Crystal & Case & Method & Remark & E(+2/0) − E$_{V}$, with E$_{V}$ of Al$_{0.25}$Ga$_{0.75}$N [eV] \\
\hline
near-interface V_N–F defect in the Al$_{2}$O$_{3}$/Al$_{0.25}$Ga$_{0.75}$N(0001) stack & interface 1 (Al$_{2}$O$_{3}$ on Ga-polar Al$_{0.25}$Ga$_{0.75}$N(0001)), 4.0 Å into the Al$_{0.25}$Ga$_{0.75}$N & r2SCAN & one site in one model; the same calculation in HSE06 missed its lab check & 1.91 \\